| compound | symmetry | functional | result |
|---|---|---|---|
| WCu2 | P6/mmm | DFT-PBEsol | theoretical band gap E_g 0.00 eV |
| RbAlIn2Cl6 | R3 | DD-r²SCANH | theoretical smallest direct gap 5.561 eV |